First-principles data

Crystal; Symmetry; System; Theory; Theoretical band-gap energy [eV]
TaN2F4; P-1, No. 2; +3% uniaxial strain along [001]; HSE12s; 0.00
GeNi3Si2; P4mm; on the lattice of PtNi3Si2; DFT-LDA; 0.00
Mo2V; I4/mmm, No. 139; -; DFT-LDA; 0.00
two-layer pseudowollastonite (CaSiO3); C2/c; -1% biaxial strain in the (001) plane; evGW0@r2SCAN; 7.62